Calculated properties

Q: What does r²SCAN+rVV10//rev-vdW-DF2 give for SiH₂F* → SiHF* + H* on Ru(0001) (remark: not checked against measurements; a bond is so stretched that an adsorbate may be little more than its pieces)?
A: The reaction energy (each species adsorbed separately) is -0.16 eV.

Task: estimate the optB88-vdW//r²SCAN+rVV10 result for the reaction MoO2Cl2 → MoOCl2* + O* at a full inhibitor layer of butanal (bound by butanal → C4H7O* + ½ H2; 5.9 per nm²) on bare Mo(110) surface (surface cell area 1.54 nm²) (remark: not checked against measurements).
Answer: reaction energy (from the separated reactants to the adsorbed products) -1.24 eV